Crystal, Space group, Method, Remark, E_f [eV/atom], experimental value
Ni5AuCu4Bi2, Cm, GGA-PBEsol, -, 0.14, -
Mg2CoCuN2, Pmmm, GGA-PBEsol, doubtful: two programs disagree under PBEsol, -0.33, -
Pt6HfGe4, P-6m2, WC, -, -0.46, -
SrMg5Pb2O, Cm, HSE06, -, -0.61, -
NbW3SSe7, P3m1, PET-OMAD-S (machine-learned potential), doubtful: it includes the strain energy of another functional's geometry, -0.69, -
SrZrIrAl, F-43m, MACE-MPA-0 (machine-learned potential), -, -0.12, -
Y2PbC, P63/mmc, HSE06, -, -0.66, -
β-BiI, C2/m, r2SCAN+D3(BJ), -, -0.51, formation enthalpy -0.289 eV/atom (298 K)
HfV2N, P4/nmm, HSE06, -, -0.94, -
La2PdZnO6, R-3, MACE-MPA-0 (machine-learned potential), -, -2.31, -
Co2CuAl4, R-3m, optPBE-vdW, -, -0.42, -
TeSe2, P21, PET-OMat-S (machine-learned potential), doubtful: it includes the strain energy of another functional's geometry, 0.00, -